Computed values

- intermetallic SmMgCo (space group Cmcm): DFT-r2SCAN (remark: 4f moments left out) net magnetic moment 0.00 μB/atom
- thallium molybdenum fluoride (Tl2MoF5) (space group Pnma): r2SCAN+U net magnetic moment 0.00 μB/atom
- titanium sulfide (TiS) (space group P-6m2): r2SCAN+rVV10 net magnetic moment 0.00 μB/atom
- intermetallic Cu23Ag17 (space group P1): DFT-r2SCAN net magnetic moment 0.00 μB/atom
- radium tungsten oxide (Ra2WO5) (space group Pnma): r2SCAN+rVV10 net magnetic moment 0.00 μB/atom
- intermetallic Ba3Hg8Sn3 (space group C2/m): DFT-r2SCAN net magnetic moment 0.00 μB/atom
- scandium indium telluride (Sc10In3Te3) (space group P-62m): DFT-PBEsol net magnetic moment 0.00 μB/atom
- thallium strontium gold oxide (TlSr20Au7O32) (space group I-42m): r2SCANh net magnetic moment 0.00 μB/atom
- cobalt gold telluride (Co2AuTe4) (space group Fd-3m): r2SCAN+rVV10 net magnetic moment 0.00 μB/atom
- Nb2BS MAX phase: DFT-r2SCAN net magnetic moment 0.00 μB/atom
- Mg2Ir5GeB2 (space group P4/mbm): DFT-r2SCAN net magnetic moment 0.00 μB/atom
- O4 Sb1 Sm1 (space group P2_1/c): DFT-r2SCAN (remark: 4f moments left out) net magnetic moment 0.00 μB/atom